DFT results

According to DFT (r2SCAN), ZrHgCd intermetallic in #216 has an E_f of -0.05 eV atom⁻¹.
According to r2SCAN+D4, BiSb in R3m has an E_f of -0.01 eV atom⁻¹.
According to DFT (r2SCAN), Ac3Cu3Sb4 (actinium copper antimonide) in #220 has an E_f of -0.90 eV atom⁻¹.
At the DFT (r2SCAN) level, NaAlGeO4 in #82 shows an E_f of -2.42 eV atom⁻¹.
According to DFT (r2SCAN), Li2RuP2 in P4/mbm has an E_f of -0.71 eV atom⁻¹.
According to DFT (r2SCAN), Laves phase Mg2Ir3Si has an E_f of -0.56 eV atom⁻¹.
At the DFT (r2SCAN) level, TbPd2Ge2 (terbium palladium germanide) in #139 shows an E_f of -0.85 eV atom⁻¹.
At the r2SCAN+rVV10 level, CaSnTe2 (calcium tin telluride) in #123 shows an E_f of -1.09 eV atom⁻¹.
At the DFT (r2SCAN) level, Cr2SeS2 in #2 shows an E_f of -0.97 eV atom⁻¹.
At the DFT (r2SCAN) level, AuSiAs in #29 shows an E_f of -0.02 eV atom⁻¹.
At the DFT-PBE level, YPd2As2 (yttrium palladium arsenide) in #139 shows an E_f of -0.78 eV atom⁻¹.
At the r2SCAN+rVV10 level, Li3Pt2BC in #187 shows an E_f of -0.53 eV atom⁻¹.
According to DFT (r2SCAN), Nb2BeB2 (niobium beryllium boride) in #127 has an E_f of -0.54 eV atom⁻¹.
At the r2SCAN+rVV10 level, Li5InO4 (lithium indium oxide) in #10 shows an E_f of -2.00 eV atom⁻¹.
According to r2SCAN+rVV10, Sn4As3I in #221 has an E_f of 0.06 eV atom⁻¹.
At the DFT (r2SCAN) level, LaFePO in #129 shows an E_f of -2.08 eV atom⁻¹.